Simulation summary

[r²SCAN] Ta4Nb4V (space group I4/mmm, tetragonal): shear modulus G = 50.1 GPa, tensile modulus = 138 GPa, Poisson ratio = 0.37, density = 12 g/cm^3, bulk modulus −V(∂P/∂V) = 179 GPa, elastic anisotropy index Aᵁ = 0.05
[r²SCAN+U] Co3Sn(PO4)4 (space group Pm, monoclinic): rate of change of the band gap with pressure = -23.3 meV/GPa, calculated band gap volume deformation potential = 1.42 eV, calculated direct band gap deformation potential ∂Eg,dir/∂ln V = 1.12 eV, d ln μ/d ln V of the magnetic moment μ = 0.03, bulk modulus −V(∂P/∂V) = 61.2 GPa
[r²SCAN] AuIn2S3Cl (space group R-3m, rhombohedral): mean Bader basin volume V_Bader of Au = 24.8 Å³, mean Bader basin volume V_Bader of In = 15.5 Å³, mean Bader basin volume V_Bader of S = 26.0 Å³, mean Bader basin volume V_Bader of Cl = 28.9 Å³
[r²SCAN] La2MgAl2 (space group Cmmm, orthorhombic): ΔHf = -0.3 eV per atom
[r²SCAN+rVV10] CsSm2CuSe4 (space group Cmcm, orthorhombic): Cu quadrupolar coupling constant CQ (absolute value) = 14.2 MHz, highest nuclear quadrupole resonance frequency of copper = 7.59 MHz
[r²SCAN+rVV10] C12H18O4 (space group Cc, monoclinic): nearest-neighbour H–O distance = 0.99 angstrom, nearest-neighbour C–H distance = 1.09 angstrom, nearest-neighbour C–O distance = 1.42 angstrom
[r²SCAN+rVV10] La3PTe2 (space group C2/m, monoclinic): spectral reflectance R(λ) at 450 nm = 27 %, spectral reflectance R(λ) at 550 nm = 21 %, spectral reflectance R(λ) at 633 nm = 14 %, spectral reflectance R(λ) at 650 nm = 13 %
[r²SCAN] Sr2AuSn6 (space group Amm2, orthorhombic): mean atomic volume = 29 Å³ per atom
[r²SCAN] Th5BS4 (space group I4/m, tetragonal): mean atomic volume = 23 Å³ per atom
[r²SCAN] NiAu7Zn4 (space group P-1, triclinic): mean Bader basin volume V_Bader of Ni = 11.6 Å³, mean Bader basin volume V_Bader of Au = 19.2 Å³, mean Bader basin volume V_Bader of Zn = 11.7 Å³
[r²SCAN] BaHfRuO6 (space group P312, trigonal): d ln μ/d ln V of the magnetic moment μ = 0.11, bulk modulus −V(∂P/∂V) = 78.7 GPa
[r²SCAN] Sr8AgZn2 (space group Cm, monoclinic): mean atomic volume = 43 Å³ per atom
[r²SCAN] Fr2SeF6 (space group P-3m1, trigonal): nearest-neighbour Se–F distance = 1.95 angstrom, nearest-neighbour Fr–F distance = 3.24 angstrom
[r²SCAN] Y3AuZn (space group Cmcm, orthorhombic): C44 = 39.3 GPa, C55 = 30.7 GPa, C66 = 39.2 GPa
[r²SCAN] Ho5Co2Bi (space group I4/mcm): C11 = 84.8 GPa, C12 = 43.4 GPa, C13 = 48.7 GPa, C33 = 65.5 GPa, C44 = 35.6 GPa, C66 = 23.4 GPa
[r²SCAN] Y2FeIr4B4 (space group Fmmm): shear modulus G = 127 GPa, tensile modulus = 319 GPa, Poisson ratio = 0.26, density = 12 g/cm^3, bulk modulus −V(∂P/∂V) = 215 GPa, elastic anisotropy index Aᵁ = 0.21
[r²SCAN] CaMgZn17 (space group R3m): mean atomic volume = 16 Å³ per atom
[r²SCAN] Y4FeAu (space group C2/c, monoclinic): C11 = 91.9 GPa, C12 = 19.0 GPa, C13 = 26.2 GPa, C22 = 79.7 GPa, C23 = 36.9 GPa, C33 = 111 GPa
[r²SCAN] PrRuSn (space group Pnma, orthorhombic): Vzz(Ru) = 7.30 ×10²¹ V/m², electric field gradient asymmetry η at the ruthenium nucleus = 0.31, Ru quadrupolar coupling constant CQ (absolute value) = 81.2 MHz, highest nuclear quadrupole resonance frequency of ruthenium = 23.9 MHz, Vzz(Sn) = 10.4 ×10²¹ V/m², electric field gradient asymmetry η at the tin nucleus = 0.70
[HSE06] Gd(SeO4)Cl (space group C2/m, monoclinic): calculated band gap = 4.6 eV
[r²SCAN] Sc2Pd2In (space group Immm, orthorhombic): spectral reflectance R(λ) at 450 nm = 42 %, spectral reflectance R(λ) at 550 nm = 45 %, spectral reflectance R(λ) at 633 nm = 50 %, spectral reflectance R(λ) at 650 nm = 51 %
[r²SCAN] LiB13C2 (space group Imma, orthorhombic): mean Bader charge on lithium atoms = 0.91 e, mean Bader charge on boron atoms = 0.34 e, mean Bader charge on carbon atoms = -2.64 e
[r²SCAN] Ti6Pd5Zn (space group Cmmm, orthorhombic): electronic density of states at the Fermi level N(EF) = 0.84 per eV per atom
[r²SCAN+rVV10] Cs2AuHCl6 (space group I4/mmm, tetragonal): H quadrupolar coupling constant CQ (absolute value) = 0.031 MHz, highest nuclear quadrupole resonance frequency of hydrogen = 0.023 MHz
[r²SCAN+rVV10] Ba6AsSe2Br3 (space group C2/m, monoclinic): nearest-neighbour Ba–As distance = 3.19 angstrom, nearest-neighbour Ba–Se distance = 3.24 angstrom, nearest-neighbour Ba–Br distance = 3.38 angstrom
[r²SCAN] AuZnIn (space group F-43m, cubic): partial DOS of Au 5d states at EF per eV and Au atom = 0.072, partial DOS of Zn 3d states at EF per eV and Zn atom = 0.007, partial DOS of In 5s states at EF per eV and In atom = 0.092, partial DOS of In 5p states at EF per eV and In atom = 0.54
[r²SCAN] Fe4Rh4Pd5 (space group I4/m, tetragonal): partial DOS of Fe 3d states at EF per eV and Fe atom = 0.54, partial DOS of Rh 4d states at EF per eV and Rh atom = 0.86, partial DOS of Pd 4d states at EF per eV and Pd atom = 0.33
[r²SCAN+rVV10] BaAg2Se2 (space group Pnma, orthorhombic): energy above hull (E_hull) = 0.0 meV per atom, atomization energy per atom = 3.84 eV per atom, density = 6.67 g/cm^3
[r²SCAN+rVV10 shifted to the HSE06 gap] Rb2Ca2BiP (space group P4mm, tetragonal): long-wavelength index of refraction = 2.48, high-frequency dielectric constant ε∞ = 6.13, index of refraction at 589 nm = 2.95, optical birefringence (λ → ∞) = 0.001, optical anisotropy Δn (589 nm) = 0.118, optical absorption edge at 1 μm⁻¹ (direct transitions only) = 1.80 eV
[r²SCAN+rVV10] C12H32Br2CoO10 (space group P-1): electron occupation of the 3d subshell per cobalt atom = 7.3, occupied Co 3d band centre relative to the VBM = -1.76 eV, electron occupation of the 1s subshell per hydrogen atom = 0.6, occupied H 1s band centre relative to the VBM = -6.47 eV, electron occupation of the 2p subshell per carbon atom = 2.7, occupied C 2p band centre relative to the VBM = -6.51 eV
[r²SCAN] La2MgGa4Al3 (space group P-4m2, tetragonal): mean Bader basin volume V_Bader of La = 24.0 Å³, mean Bader basin volume V_Bader of Mg = 6.8 Å³, mean Bader basin volume V_Bader of Ga = 28.8 Å³, mean Bader basin volume V_Bader of Al = 13.5 Å³
[r²SCAN] CaAgRuF6 (space group P42nm): calculated smallest valence-to-conduction band separation at the same k-point = 0.83 eV